Computed values

r²SCAN+rVV10 gives Ta2MoBSb [#63] a net magnetic moment of 0.0 μB/atom.
DFT-r2SCAN gives Li6O2Te [#62] a net magnetic moment of 0.0 μB/atom.